[r2SCAN] amorphous In2O3, In atom (bonded to 6 O; 3.44 Å from the defect) at an O vacancy holding one H (charge +1; as H on metal; the missing O was bonded to 4 In; nearest metals In at 2.0 Å, In at 2.4 Å, In at 2.5 Å, In at 2.6 Å and In at 3.4 Å) (remark: such values missed their lab check, which had only other elements; a learned potential made the glass): ¹¹⁵In NQCC (C_Q) = 137 MHz, asymmetry ηQ of the quadrupole coupling tensor = 0.69
[r²SCAN ΔSCF] In-Ga-Zn oxide (amorphous, 2:1:2 metal atomic ratio), O atom (neighbours Ga at 1.88 Å (which has 4 O), Zn at 1.92 Å (3 O), In at 2.06 Å (4 O); 2.83 Å from the defect) at an O vacancy (charge +2; the missing O was bonded to 2 In and 1 Zn; nearest metals In at 2.2 Å, In at 2.3 Å, Zn at 2.5 Å, Zn at 2.9 Å and Ga at 3.5 Å) (remark: not checked against measurements; a learned potential made the glass; without the cell's charged background, about 0.2 eV higher per unit of positive charge): O 1s core-level binding energy shift relative to the O average in the defect-free film = 0.88 eV
[transition-state theory on rev-vdW-DF2//r²SCAN+rVV10] α-cristobalite SiO2(101) surface with 4.9 single silanol groups/nm², reaction O-WF3(OH)2* + H2O → O-WF2(OH)3* + HF (co-reactant's ligand exchange; following O-H* + WF6 → O-WF5* + HF and then O-WF5* + H2O → O-WF4(OH)* + HF and then O-WF4(OH)* + H2O → O-WF3(OH)2* + HF; the grafted W is bonded to one O of the surface), in-plane supercell area of 1.63 nm² (remark: r2SCAN+rVV10 missed its lab check on barriers; a higher saddle may lie on the way; the products lie above the transition state): lg(r/s⁻¹) per vacant site for reaction from the gas phase at 100 °C and 1 Torr = -2.3, lg(r/s⁻¹) per vacant site for reaction from the gas phase at 200 °C and 1 Torr = -1.5, lg(r/s⁻¹) per vacant site for reaction from the gas phase at 300 °C and 1 Torr = -1.0, lg(r/s⁻¹) per vacant site for reaction from the gas phase at 400 °C and 1 Torr = -0.6, log10 of the rate constant (s⁻¹) for reaction from the adsorbed state at 100 °C = -1.4, log10 of the rate constant (s⁻¹) for reaction from the adsorbed state at 200 °C = 1.4
[PBEsol ΔSCF on r²SCAN geometries] zinc-blende CdTe [F-43m, cubic], defect pair of a Te vacancy defect and a P dopant on a Te site, charge +1, atom: P with 4 Cd at 2.46 to 2.54 Å, part of the defect (remark: such values missed their lab check, which had only other elements): P 2p core-level binding energy shift relative to substitutional P on the Te site in charge state -1 = 0.55 eV
[HSE06 on r²SCAN geometries] an extra W atom in hydrogenated amorphous silicon carbide (SiC:H) with 42% H, charge +1, Fermi level at mid-gap, mean over cells' lowest sites (remark: not checked against measurements; the glass is a bond-switching model; an electronic state is unsure): incorporation energy relative to an isolated W atom = -3.48 eV
[HSE06] 3C-SiC [F-43m, cubic], defect pair of a H interstitial defect and a C-on-Si antisite, 3C polytype, charge 0, spin 1/2, about C3v symmetry, nucleus: Si with 4 C at 1.87 to 1.95 Å, 3.06 Å from the atom with the most spin, mean of 6 alike (remark: the isotropic part lacks core polarization): ²⁹Si principal hyperfine coupling constant (smallest in magnitude) = -9.11 MHz, ²⁹Si principal hyperfine coupling constant (intermediate in magnitude) = -9.80 MHz, ²⁹Si HF tensor principal value Aii (largest in magnitude) = -15.2 MHz
[PBEsol on r²SCAN geometries] Ta2AlC [P63/mmc], K migration by the vacancy mechanism, on Al's site, paired with a vacancy of Al (remark: the same calculation in r2SCAN missed its lab check; diffusion in real samples may be far faster): diffusion activation energy at the equilibrium vacancy concentration, bulk Al reference = 3.53 eV
[ωB97M-V with measured sublimation enthalpies and rev-vdW-DF2's formation energy of the solid] reaction 2 Co(acac)3(g) + 11 Si2Cl6(g) → Co2Si(s) + 21 SiCl2(g) + 9 C2H2(g) + 12 CO(g) + 24 HCl(g), acac: acetylacetonate (remark: this method missed its lab check): reaction enthalpy at 298 K = 79.65 eV
[LAK ΔSCF on r²SCAN geometries] amorphous In-Ga-Zn oxide (In:Ga:Zn = 2:1:3), O atom (of a hydroxyl; neighbours Zn at 1.94 Å (which has 4 O), Zn at 2.08 Å (4 O), Zn at 2.26 Å (5 O); H at 0.996 Å; 1.0 Å from the defect) at interstitial H (charge -1; as a hydroxyl; nearest metals Zn at 2.3 Å, Zn at 2.3 Å, Zn at 2.5 Å, Zn at 2.6 Å and Zn at 2.8 Å) (remark: a learned potential made the glass; metals trap two of the electrons, and in HSE06 such forms are almost never as stable as charge +1; includes a lasting rearrangement of the glass; without the cell's charged background, about 0.2 eV higher per unit of positive charge): O 1s core-level binding energy shift relative to the O average in the defect-free film = 0.84 eV
[rev-vdW-DF2//r²SCAN+rVV10] InMe3 adsorbed on fluorinated rutile GeO2(110), with 5.6 terminal F and 5.6 bridging F per nm², coverage 0.93 per nm², reacted: split into InC2H6 (on F) and CH3F (with F from the surface, unbound), 1 In-C bond opened (remark: not checked against measurements; depends on the slab's thickness; other products may be lower): energy change on reactive adsorption of the gas-phase molecule (negative if exothermic) = -2.13 eV
[RPBE//rev-vdW-DF2] reaction Ti(CH3)2Cp2* + H* → Ti(CH3)Cp2* + CH4* on N/Ti-terminated TiN(100) (remark: this method puts whole depositions too far uphill): reaction energy E_rxn, non-interacting separate adsorbates = -0.46 eV
[DD-r²SCAN + one-dimensional multiphonon theory with HSE06 coupling] zinc-blende GaAs [F-43m], C on As's site next to a vacancy of As, net spin 1 μB at charge +1 and 0 μB at charge 0 (remark: one charge is never the lowest (negative U); one vibration describes it poorly; from an extrapolated curve; such values missed their lab check badly, and real capture can be far faster): direct nonradiative multiphonon hole capture cross section at T = 300 K, initial charge state 0 = 1.1e-17 cm²
[one-shot HSE06 on r²SCAN+rVV10 orbitals and geometries] free-standing (111) slab of monoclinic (P21/c) Hf0.5Zr0.5O2 with 5 cation layers, alternating Hf/Zr layers, coverage of 3 HCl per 49 Å² surface cell on each side (remark: not checked against measurements; sensitive to the arrangement of H; the k-mesh can miss a band edge): χ (bulk CBM, two-surface average) = 4.33 eV
[HSE06] interstitial C atom close to the interface between SiO2 and 4H-SiC(1-100), in SiO2 (amorphous), d = 5.7 Å from interface 1, bonded neighbours 1 O + 1 Si and 1 O + 2 Si in charge states +2 and -2, respectively (remark: one site in one model; includes a wider rearrangement of the stack; its depth differs with its charge; this method missed its lab check): effective electron correlation energy, U_eff, of the defect in charge state +1 = -0.06 eV
[HSE06 (relaxed in HSE06)] a-In-Ga-Zn-O (In:Ga:Zn = 1:4:1) containing an O_i defect, site whose q = 0 optimized structure is a peroxide, cation distances 1.94 Å (Ga) and 2.22 Å (In) for one O, 1.93 and 2.27 Å (both Ga) for the other (remark: a learned potential made the glass; not checked against measurements, and a related check on crystals missed; one site in one model; a lower form of another sort isn't counted): Ec − ε(0/-1) = 1.41 eV, Ec − ε(-1/-2) = 1.98 eV, ε(0/-1) − Ev = 1.71 eV, ε(-1/-2) − Ev = 1.14 eV
[LAK on r²SCAN geometries] amorphous Ga2O3, Ga atom (bonded to 5 O; 3.66 Å from the defect) at an O vacancy (charge 0; the missing O was bonded to 3 Ga; nearest metals Ga at 1.4 Å, Ga at 1.7 Å, Ga at 2.3 Å, Ga at 3.0 Å and Ga at 3.6 Å) (remark: such values missed their lab check; a learned potential made the glass): C_Q (e²qQ/h) of ⁷¹Ga = 19.8 MHz